Aurivillius-phase strontium bismuth tantalum oxide in Cmc2₁, Ir-on-Sr substitution (IrSr) | HSE | distance between Ir and its nearest neighbor O in the -1 charge state: 2.04 Å | distance of the Ir atom from the lattice site, charge -1: 1.09 Å
hexagonal La2O3 in P-3m1, Ir on La's site | r²SCAN | distance between Ir and its nearest neighbor O in the -2 charge state: 2.06 Å | distance of the Ir atom from the lattice site, charge -2: 1.26 Å | distance between Ir and its nearest neighbor O in the -4 charge state: 2.05 Å | distance of the Ir atom from the lattice site, charge -4: 1.33 Å
magnesium aluminium oxide spinel in Fd-3m, Ir-on-Mg substitution (IrMg) | DD-RSH-CAM (remark: this charge state isn't settled) | distance between Ir and its nearest neighbor O in the +5 charge state: 1.77 Å | distance of the Ir atom from the lattice site, charge +5: 0.01 Å